Computed values

When an In atom (with a share of the trapped electrons; neighbours O at 2.14, 2.22, 2.24, 2.41 and 2.47 Å; nearest metal Zn at 2.61 Å; 2.01 Å from the defect) at an O vacancy holding one H (charge -1; as H on metal; the missing O was bonded to 3 In and 1 Zn; nearest metals Zn at 1.7 Å, In at 2.0 Å, In at 2.3 Å, In at 2.3 Å and Zn at 3.0 Å) in InGaZnO4 (amorphous) is calculated with r²SCAN (remark: a learned potential made the glass; it may ionize in a larger cell; metals trap two of the electrons, and in HSE06 such forms are almost never as stable as charge +1), the defect-induced increase in the s-electron population of the atom's sphere is 0.14.